Calculated properties

Calculations on rhombohedral ordered Sr0.5Ca0.5BiO3 (R3) (-2.25% biaxial strain in the (10-10) plane) with revPBE0 yield a V/N of 15.1 Å³ per atom. Calculations on PbSn3Se2S2 (Cmmm) with PET-OMat-S (machine-learned potential) yield a V/N of 27.0 Å³ per atom.